First-principles data

[r2SCAN meta-GGA] Sc at the (101̄2)[12̄10] symmetric tilt grain boundary in hcp Ru, Ru-site substitution, solute areal density 1.46 nm⁻²: shortest Sc-Ru contact = 2.63 angstrom, scandium solute charge by Bader partitioning = 1.54 e, expansion normal to the boundary relative to the clean boundary = 0.05 angstrom